{"formula": "Pt atom occupying an Ti site in amorphous Ti₄₂Si₈N₅₀", "case": "mean over sites", "xc": "PBEsol on r2SCAN geometries", "remark": "not checked against measurements; a learned potential made the glass; some hops don't start from their lowest state; some hops differ from the host atom's; only 2 sites gave a value; sites were chosen for an easy hop of the host's atom", "attractive interaction energy with a neighbouring Ti vacancy (negative if repulsive) [eV]": -0.11}
{"formula": "Pt atom occupying an Ti site in amorphous Ti₃₈B₂₅N₃₇", "case": "mean over sites", "xc": "r²SCAN", "remark": "not checked against measurements; a learned potential made the glass; some hops differ from the host atom's; sites were chosen for an easy hop of the host's atom", "attractive interaction energy with a neighbouring Ti vacancy (negative if repulsive) [eV]": -0.28, "relative activation energy for vacancy hopping vs Ti (barrier difference less binding) [eV]": 0.25}
{"formula": "Nb atom occupying an Ti site in amorphous TiSi", "case": "mean over sites", "xc": "RPBE on r2SCAN geometries", "remark": "not checked against measurements; a learned potential made the glass; sites were chosen for an easy hop of the host's atom", "attractive interaction energy with a neighbouring Ti vacancy (negative if repulsive) [eV]": 0.03, "activation barrier for a jump into an adjacent vacant Ti site [eV]": 1.07, "relative activation energy for vacancy hopping vs Ti (barrier difference less binding) [eV]": 0.21}
{"formula": "La on Ti's site in amorphous TiB2", "case": "mean over sites", "xc": "r²SCAN", "remark": "not checked against measurements; a learned potential made the glass; some hops differ from the host atom's; sites were chosen for an easy hop of the host's atom", "attractive interaction energy with a neighbouring Ti vacancy (negative if repulsive) [eV]": 0.92, "relative activation energy for vacancy hopping vs Ti (barrier difference less binding) [eV]": -1.96}
{"formula": "Zn on Ti's site in amorphous Ti42C17N41", "case": "mean over sites", "xc": "r²SCAN", "remark": "not checked against measurements; a learned potential made the glass; some hops differ from the host atom's; sites were chosen for an easy hop of the host's atom", "attractive interaction energy with a neighbouring Ti vacancy (negative if repulsive) [eV]": 0.19}